First-principles data

Within r2SCAN+SOC, a (110)-oriented tetragonal Ta$_{3}$Ru$_{4}$Al surface (space group P4/mmm, #123) (thickness t = 4.3 Å) is found to have a WF of 4.5 eV.

A $\mathrm{V_{Hf}}^{×}$ center (site 2 of 3) in trigonal Hf$_{10}$Ge$_{7}$ (space group P$\bar{3}$1m, #162) (34 atoms/cell) was studied in r2SCAN+rVV10, where its mean density of states in a window of roughly ±0.4 eV centred on E$_{F}$ equals 0.538 states/eV per atom.

tetragonal ordered LaIn$_{0.5}$Ga$_{0.5}$ (space group P4/mmm, #123) was studied in HISS+SOC, where its mean density of states in a window of roughly ±0.2 eV centred on E$_{F}$ equals 0.388 states/eV per atom and its mean Fermi speed equals 5.042 10⁵ m/s.

W2Mo2GeSi7 (space group Cm) was studied in rSCAN, where its mean density of states in a window of roughly ±0.4 eV centred on E$_{F}$ equals 0.108 states/eV per atom.